Simulation summary

transition-state theory on rev-vdW-DF2//r2SCAN+rVV10 (no better than guessing on published processes) gives the initial uptake of bis(tert-butylimido)bis(dimethylamido)molybdenum with no inhibitor on clean Mo(110) vs. amorphous Ta₂O₅ with 4.7 OH/nm² (precursor partial pressure 10 Pa) (remark: this method missed its lab check on sticking probabilities; first steps on ideal surfaces, not a film's selectivity; one patch of a glass that a learned potential made; the slab has a lower form; this approach missed its lab check on selectivity; uptake on Mo(110) may be too high; uptake on Ta2O5 may be too high) a log10 of the uptake rate on Mo(110) over that on Ta2O5 (150 °C) of 0.0, a log10 of the uptake rate on Mo(110) over that on Ta2O5 (250 °C) of 0.0 and a log10 of the uptake rate on Mo(110) over that on Ta2O5 (350 °C) of 0.0.